First-principles data

formula  system  theory  remark  core-level P 2p binding-energy shift (relative to the perfect crystal) [eV]  initial-state part of the P 2p shift (relative to the perfect crystal) [eV]  final-state (screening) part of the P 2p shift (relative to the perfect crystal) [eV]
indium phosphide (InP)  complex formed by phosphorus on the indium site and hydrogen in an interstitial position, charge +1, atom: P with 1 H at 1.43 Å, 3 In at 2.56 Å and 1 P at 3.25 Å, 1.4 Å from the defect  r²SCAN ΔSCF  such values missed their lab check, which had only other elements; one k-point can split like atoms by about 0.3 eV  0.48  0.17  0.31